isolated slab with 12 metal-atom layers built from bulk antipolar Pbca HfO2 in the (011) orientation, indices based on a 10.0 × 5.2 × 5.0 Å unit cell, bare surfaces; r2SCAN+rVV10 (remark: not checked against measurements; the k-mesh can miss a band edge); ionisation energy (mean of both faces): 6.71 eV; electron affinity (mean of both faces): 2.12 eV; computed band gap (counting any surface states): 4.58 eV
titanium nitride in Fm-3m, Sc_Ti at the unstable stacking fault along the 1/2[1-10] slip path on (110); PBEsol on r2SCAN geometries (remark: not checked against measurements); segregation energy (on the site nearest the fault plane, negative if bound): 0.176 eV; segregation energy (on the lowest site near the fault, negative if bound): 0.038 eV
pristine Cu(111), reaction Hf(MeCp)2Me(OMe) → Hf(MeCp)2(OMe)* + Me* (Hf(MeCp)2Me(OMe) = methoxo(methyl)bis(methylcyclopentadienyl)hafnium) at a full inhibitor layer of 3-hexyne (bound by hexyne → C6H9* + ½ H2; 2.7 per nm²), A = 1.48 nm², P = 10 Pa; transition-state theory on optB88-vdW//r2SCAN+rVV10 (remark: not checked against measurements; an unconfirmed saddle; the inhibitors move aside, over an unknown barrier; with estimated vibrations); Arrhenius activation energy of the reaction from the adsorbed state (250 °C): 2.57 eV; log10 of the rate constant of the reaction from the adsorbed state in s⁻¹ (250 °C): -13.2; log10 of the reaction probability per collision (250 °C): -26.4
pristine W(110), MoF6 adsorbed on a full inhibitor layer of bis(dimethylamino)dimethylsilane (bound by SiMe2(NMe2)2 → SiC4H12N* + C2H6N*; 1.3 per nm²), lateral cell area: 1.48 nm²; optB88-vdW//r2SCAN+rVV10 (remark: not checked against measurements); molecular adsorption energy (negative if bound): -2.54 eV
IGZO in P2/m, V_{In} defect, Ga and Zn arranged in rows, -3 charge state, 6-fold oxygen-coordinated In site, bond lengths 2.15 to 2.21 Å; r²SCAN (remark: such values missed their lab check); initial-state O 1s binding-energy shift from the perfect crystal (mean over 2 atoms 2.4 Å from the defect's centre): -1.94 eV; initial-state O 1s binding-energy shift from the perfect crystal (mean over 4 atoms 2.5 Å from the defect's centre): -1.71 eV; initial-state O 1s binding-energy shift from the perfect crystal (mean over 2 atoms 3.3 Å from the defect's centre): -0.78 eV
Mo substituting for Rh at the Σ3 (111)[1-10] symmetric tilt grain boundary in RhAl with the CsCl structure, 0.61 nm² per solute atom; PBEsol (remark: not checked against measurements; the fracture surfaces are metastable); Rice-Wang change in the work of separation per solute atom (negative if embrittling) (solute at its most stable site on either fracture surface): 0.93 eV
H loss from adsorbed Mo(NH)(PF3)3 to give MoN(PF3)3* and H* on β-Mo2N(001) with Mo/N termination; optB88-vdW//rev-vdW-DF2 (remark: the same calculation in rev-vdW-DF2 missed its lab check); activation barrier from the adsorbed reactant: 1.28 eV
gas-phase reaction Mo(iBu)Cl5 → MoCl5 + iBu; a collision-limit estimate on r2SCAN-D4//PBE0-D3(BJ) (remark: not checked against measurements; at the collision or kT/h limit); log10 of an upper bound on the high-pressure rate constant in s⁻¹ (200 °C): 13.0; log10 of an upper bound on the high-pressure rate constant in s⁻¹ (300 °C): 13.1
diamond cubic Si in Fd-3m, Al on Si's site next to Al on Si's site, charge 0, atom: Si with 3 Si at 2.34 to 2.37 Å and 1 Al at 2.39 Å, 2.4 Å from the defect; HSE06 ΔSCF on r2SCAN geometries (remark: such values missed their lab check; one k-point can split like atoms by about 0.3 eV; the frozen core may make Si's shifts 10 to 20% too large); core-level Si 2p binding-energy shift (relative to the perfect crystal): -0.41 eV
the gas-phase dissociation AsH2(OSiMe3) → AsH2 + OSiMe3; CCSD(T)//ωB97X-D3(BJ) (remark: not checked against measurements); bond dissociation energy at 0 K: 3.50 eV
a-Al2O3 with a surface OH coverage of 7.2 per nm², MoO2Cl2 adsorbed on a full inhibitor layer of (diethylamino)trimethylsilane (bound by SiMe3(NEt2) + H* → SiC3H9* + C4H11N; 2.7 per nm²), less one molecule per cell,, lateral cell area: 1.11 nm²; optB88-vdW//r2SCAN+rVV10 (remark: not checked against measurements; one patch of a glass that a learned potential made; the slab has a lower form); molecular adsorption energy (negative if bound): -1.20 eV
vanadium disilicide in P6222, freestanding 0.74 nm (10-10) film, 11-layer slab, Si-terminated on both sides, outermost Si–Si interlayer spacing 0.64 Å before relaxation, transport along [1-210] at 300 K, projected onto atomic spheres; r²SCAN; share of the ballistic conductance (layer 7 from the top, Si): 1.1 %; share of the ballistic conductance (layer 8 from the top, Si): 1.5 %; share of the ballistic conductance (layer 9 from the top, V): 32.8 %; share of the ballistic conductance (layer 10 from the top, Si): 1.5 %; share of the ballistic conductance (layer 11 from the top, Si): 8.3 %
EtSH adsorbed on amorphous SiO2 with 2.1 OSiMe3 and 2.1 OH per nm², associative (non-dissociative) adsorption at 0.69 nm⁻²; r2SCAN+rVV10 (remark: distant slab atoms move, so it may depend on the cell's size; one small patch, and a learned potential made the glass; the surface is metastable, as it has a lower form); shortest hydrogen bond (O-H···S, from the surface's H to the acceptor): 2.19 Å; largest change in S-C bond length on adsorption: 0.012 Å
reaction Ru(dmbd)(CO)3(g) + 6 (CH3)2NNH2(g) → Ru(s) + 6 CH3NCH2(g) + 6 HCN(g) + 3 CO(g) + 11 H2(g), dmbd: 2,3-dimethylbutadiene; ωB97M(2) with measured sublimation enthalpies (remark: the same calculation in ωB97M-V missed its lab check); reaction enthalpy at 298 K: 10.55 eV
zinc oxide, N_{O}–Al_{Zn} center, charge 0, Cs symmetry, local vibrational mode: the 5th highest of 9; r²SCAN (remark: its lab check passed, but had no case like this; may lie within the host's longitudinal optical band); isotope shift of the harmonic wavenumber (¹⁵N in place of ¹⁴N at the defect's N): -15.4 cm-1
coincidence interface of NiAl(110) with Ru(0001), 8:15 interface supercell, azimuthal rotation 30°, misfit strain of -0.2% and -2.2% taken up by Ru; r2SCAN+rVV10 (remark: not checked against measurements; an idealized interface); work of cleaving inside the NiAl, leaving its interfacial layer attached: 4.09 J/m²